Simulation summary

| Formula | Space group | Theory | n-type DOS effective mass [m₀] | 300 K effective density of conduction-band states NC [per cm³] | E_CB2 − E_CB1 [eV] | Effective mass of a hole (m*h) [m₀] | Density-of-states mass md* for holes [m₀] | VB effective density of states at 300 K [per cm³] |
|---|---|---|---|---|---|---|---|---|
| α-CsPbI3 | Pm-3m | r2SCAN+rVV10 | 0.73 | 1.6e+19 | 0.00 | 0.15 | 0.14 | 1.3e+18 |